Compound  Symmetry  Case  Theory  Result
SrGeOSe2  P212121  (100) surface, 4.6 Å film  PBEsol  surface energy 0.35 J/m²
HfS2  -  Ti replacing Hf (Ti_Hf) in a sheet, 11.1% Ti doping  vdW-DF2  ionization potential 6.71 eV